First-principles data

neutral Pd atom interacting with a neutral Xe atom in vacuum, lowest-energy electronic solution found, head-on encounter, energy as E_CM; scalar-relativistic CCSD(T) (remark: not checked against measurements); r_min at 1 eV: 2.098 Å; r_min at 3 eV: 1.955 Å; r_min at 10 eV: 1.736 Å; r_min at 30 eV: 1.500 Å; r_min at 100 eV: 1.229 Å; r_min at 3000 eV: 0.524 Å
the aqueous cleavage of the Si-O bond of Si(OH)3-OSO2OH (a cluster model of SiO2 in sulfuric acid) by water, 3 further explicit waters, in pure water, an alternative to the lowest path found, associative path; ωB97M-V/C-PCM//B3LYP-D4 (remark: this method missed its lab check); largest free energy barrier at 25 °C measured from the reactants or any preceding minimum: 51.5 kJ/mol
SiH3SiHSiH3 adsorbed on Si-terminated MnP-type RhSi(011) (axes b < a < c); rev-vdW-DF2 (remark: an adsorbate has partly split); net Bader charge of the adsorbate: 0.45 e; ΔΦ upon adsorption (1 adsorbate per 1.58 nm²): -0.18 eV; highest harmonic vibrational frequency of the adsorbate: 2127 cm-1
isolated W adatom on Cu(110); r2SCAN+rVV10 (remark: this method missed its lab check on metal adatoms; the adatom is metastable, as it's lower once it enters or rearranges the surface; functionals disagree on its spin); E_ads (vs. isolated atom, negative = bound): -4.053 eV
Si(111) covered by 1 ML F (one per top Si atom), etch step (*Si)2SiF2 + HF(g) → (*Si)SiF3 + *SiH (HF breaking the Si-Si back bond; once the site has reacted with 1 F2), 1.15 nm^2 surface supercell; rev-vdW-DF2//r2SCAN+rVV10 (remark: r2SCAN+rVV10 missed its lab check on barriers; an adsorbed atom starts beneath the surface); activation energy E_a, referenced to the adsorbed state: 1.25 eV; saddle-point energy relative to the separated reactants: 1.10 eV; overall barrier (largest rise from any state to a later one): 1.25 eV
A-type La2O3, interstitial H atom complexed with an O monovacancy, charge -2, spin 3/2, on the O site with 4 La at a mean 2.39 Å, about C3v symmetry, nucleus: O with 4 La at 2.31 to 2.46 Å, 2.41 Å from the atom with the most spin, mean of 3 alike; DD-PBE0 on HSE06 geometries (remark: the ground state is unsure; the sign means little, as η is near 1); ¹⁷O NQCC: 1.17 MHz
initially bare (110)-oriented InP after a surface uptake of 0.7 × 10¹⁴ HF/cm², reaction HF(g) → HF(surface, split or whole), 1.47 nm^2 surface supercell; HSE06//r2SCAN+rVV10 (remark: r2SCAN+rVV10 missed its lab check on metals); integral reaction energy at this coverage, averaged from zero coverage: -0.72 eV
gas-phase dissociative ionization e⁻ + Si(O)Me → SiO + CH3⁺ + 2 e⁻; B2GP-PLYP-D3(BJ)//ωB97X-D3(BJ) (remark: not checked against measurements); minimum energy thermochemically required for the reaction at 0 K: 10.69 eV
adsorption system AlH(N(CH3)3) on iridium (111); r2SCAN+rVV10//rev-vdW-DF2 (remark: the same calculation in rev-vdW-DF2 missed its lab check; a bond is so stretched that an adsorbate may be little more than its pieces); E_f (vs. Al(s), CH4(g), NH3(g), H2(g)): -1.16 eV
bare Mo(110), reaction Mo(NtBu)2(NMe2)2 → Mo(NtBu)2(NMe2)* + NMe2* (Mo(NtBu)2(NMe2)2 = bis(tert-butylimido)bis(dimethylamido)molybdenum) at a full inhibitor layer of ethanol (bound by EtOH → C2H5O* + ½ H2; 5.9 per nm²), less one molecule per cell,, 1.54 nm² cell; rev-vdW-DF2//r2SCAN+rVV10 (remark: not checked against measurements; a lower path may exist; from a constrained structure, not a true saddle; the inhibitors move aside, over an unknown barrier; the reference layer relaxed to a lower form); ΔE‡ relative to the separated reactants: 1.92 eV; activation energy E_a referenced to the adsorbed state: 2.57 eV; E_TS(inhibited) − E_TS(uninhibited), each at its best site: 5.94 eV
gas-phase reaction Y(OiPr)3 + NH3 → Y(NH2)(OiPr)2 + iPrOH; r2SCAN-D4//PBE0-D3(BJ) (remark: not checked against measurements); ΔH_rxn at 298 K: 81.1 kJ/mol
a free-standing (11-20) film of 10 cation layers cut from wurtzite (P63mc) GaN, with 1 NH3 taken up on each face per 29 Å² cell; r2SCAN+rVV10 (remark: not checked against measurements); surface stress f along the 5.19 Å cell axis (f > 0 for tension): -0.46 N/m; surface stress perpendicular to the 5.19 Å cell edge (tensile positive): -0.68 N/m; absolute shear surface stress along the 5.19 Å lattice vector: 0.00 N/m
gaseous Co(CO), name: carbonylcobalt; ωB97M-V//ωB97X-D3(BJ) (remark: not checked against measurements; unsure, as CCSD(T) disagrees; spin-contaminated); EA_ad: 0.61 eV
wurtzite Al0.67Sc0.33N with Lu on 8.33% of the cation sites, stress-free, one quasi-random Al28Sc16Lu4N48 cell; PBEsol (remark: the same calculation in r2SCAN+rVV10 missed its lab check); ε_∞ perpendicular to c: 5.64; ε_∞,∥: 5.94
amorphous In-Zn-O with In:Zn = 1:1, O atom (bonded to 2 In and 2 Zn at 1.94 to 2.36 Å), no defects, quench #4; r2SCAN (remark: such values missed their lab check; a learned potential made the glass); NQCC C_Q for ¹⁷O: -1.64 MHz; asymmetry parameter of the nuclear quadrupole interaction: 0.89
bare (100) face of TiN, reaction [C4H7O]* + MoF6 → F* + [C4H7O]MoF5* at a full inhibitor layer of butanal (bound by butanal → C4H7O* + ½ H2; 5.6 per nm²), less one molecule per cell,, 1.78 nm² slab cell, gas phase at 10 Pa; transition-state theory on rev-vdW-DF2//r2SCAN+rVV10 (remark: not checked against measurements; a lower path may exist; from a constrained structure, not a true saddle; the product can fall back, so it assumes a further step that takes 1 s; the top may be a constrained point on the way into the layer; with estimated vibrations); log10 of the net turnover frequency in s⁻¹ at 250 °C, neglecting competing reactions: -10.8; log10 of the net turnover frequency in s⁻¹ at 400 °C, neglecting competing reactions: -8.4; log10 of the net turnover frequency in s⁻¹ at 550 °C, neglecting competing reactions: -6.9